First-principles data

Compound, Space group, System, experiment, Functional, Remark, Result
orthorhombic Ti₄NbN₅, "Immm, no. 71", -, -, DFT (PBEsol), -, density of electronic states g(E) within roughly 0.4 eV on either side of the Fermi level 0.442 states/eV per atom
(110) tetragonal ScAlN₂ surface, "P4/mmm, no. 123", 6.4 Å thick, -, DFT (PBE), doubtful: it includes the strain energy of another functional's geometry, surface formation energy 1.0 J m-2
L21 NbFe₂Al, -, "point defect Mo_{Nb}, site fraction 1/8", -, DFT (PBE), doubtful, total spin moment per cell 0.454 Bohr magnetons; maximum spin magnetic moment on a single atom 0.047 Bohr magnetons
monoclinic MgHfRe₂Fe₂, "Pm, no. 6", -, -, r2SCAN meta-GGA, -, density of electronic states g(E) within roughly 0.4 eV on either side of the Fermi level 0.690 states/eV per atom; spin polarization around the Fermi energy 8.10 %; maximum spin magnetic moment on a single atom 2.225 Bohr magnetons
monoclinic HfTi₃Si₈, "C2, no. 5", "point defect Ge_{Si} (next to 2 Hf, 6 Si and 4 Ti), site fraction 1/24", -, DFT (PBE), -, density of electronic states g(E) within roughly 0.4 eV on either side of the Fermi level 0.277 states/eV per atom
cuprite (red copper oxide), -, "(111)-oriented surface, 4.9 Å thick", bulk Cu2O (Pn-3m): band gap = 2.0 eV (0 K), HSEsol, -, calculated smallest direct gap 2.063 eV
PtPdSi2, P21/m, "Ge substituting for Si (site 1 of 2), under -3% of biaxial strain in the (010) plane (on the ordered crystal's own axes), 25% Ge", -, DFT (PBEsol), -, density of electronic states g(E) within roughly 0.4 eV on either side of the Fermi level 0.240 states/eV per atom
molybdomenite (lead(II) selenite), -, -, "formation enthalpy = -537.6 kJ/mol (monoclinic, 298 K)", DFT-LDA, -, E_form -1.1 eV/atom
tetragonal Co₃Pt₂Ni₃, "P4̄m2, no. 115", biaxially strained by +0.8% in the (001) plane, -, r2SCAN meta-GGA, -, density of electronic states g(E) within roughly 0.4 eV on either side of the Fermi level 0.824 states/eV per atom; spin polarization around the Fermi energy -64.66 %; maximum spin magnetic moment on a single atom 2.062 Bohr magnetons
(100) tetragonal bismuth vanadium tetraoxide surface, "P4/nbm, no. 125", 11.2 Å thick, -, DFT (PBE), doubtful: it includes the strain energy of another functional's geometry, surface formation energy 0.1 J m-2
(110) cubic WMn₂Sn surface, "Fm3̄m, no. 225", 8.6 Å thick, -, DFT (PBE), doubtful, surface formation energy 1.9 J m-2
tetragonal Pb₂HfZrO₆, "P4/mmm, no. 123", -, -, MACE-MPA-0 (machine-learned potential), -, isotropic shear modulus μ (Hill approximation) 79.91 GPa; aggregate Young's modulus Y (VRH) 206.6 GPa; elastic tensor component C11 267.6 GPa; elastic tensor component C12 134.9 GPa; elastic tensor component C13 95.48 GPa; elastic tensor component C33 307.3 GPa
FeB-type titanium monosilicide, "Pnma, no. 62", "point defect Sc_{Ti}, 6.25% Sc doping", -, DFT (PBE), -, density of electronic states g(E) within roughly 0.4 eV on either side of the Fermi level 0.437 states/eV per atom
calcite calcium carbonate, -, "neutral point defect V_{Ca}, supercell size: 40 atoms", -, DFT-LDA, -, total spin moment per cell 1.993 Bohr magnetons; maximum spin magnetic moment on a single atom 0.096 Bohr magnetons
monoclinic TiNbAl₆, "C2/m, no. 12", "neutral point defect V_{Al} (next to 8 Al, 2 Nb and 2 Ti), supercell size: 24 atoms", -, DFT (PBE), -, average outward breathing displacement of the defect's nearest neighbours -0.017 angstrom; largest displacement of a host atom 0.076 angstrom
trigonal InAlNSb, "P3m1, no. 156", -, -, DFT-LDA, -, density of electronic states g(E) within roughly 0.4 eV on either side of the Fermi level 0.240 states/eV per atom
tetragonal NiW, "P4/mmm, no. 123", -, -, DFT (PBEsol), -, length of lattice vector a 2.650 angstrom; unit-cell parameter c 3.690 angstrom; crystal density 15.55 g/cm^3; avg. NN distance rNN 2.629 angstrom; shortest interatomic distance 2.629 angstrom
GeS2, P42/nmc, "sheet, 3 layers", -, PBEsol+D3, -, electron band mass 0.23 m0
Si6CGe5, Cm, -, -, DFT-LDA, -, length of lattice vector a 10.53 angstrom; b-axis lattice constant 3.749 angstrom; unit-cell parameter c 12.19 angstrom
skippenite (Bi2Se2Te), R-3m, "sheet, 3 layers", -, r2SCAN+D4, -, ionisation energy 5.6 eV
(100) orthorhombic HgZn₄Se₄Te surface, "Imm2, no. 44", 6.3 Å thick, -, SevenNet-l3i5 (machine-learned potential), -, surface formation energy 0.3 J m-2
orthorhombic Ge₂Si, "Imma, no. 74", -, -, r2SCAN meta-GGA, -, cell volume per atom 22 Å³ per atom
(100) alpha-cristobalite silicon(IV) oxide surface, -, 5.1 Å thick, bulk SiO2 (phase not stated): band gap = 9.0 eV (indirect), HSE06 hybrid DFT, -, calculated band-gap energy 7.4 eV
ζ-Fe2N-type tungsten hemicarbide, -, "point defect Cl_{C}, site fraction 1/8", -, DFT-LDA, -, density of electronic states g(E) within roughly 0.4 eV on either side of the Fermi level 0.491 states/eV per atom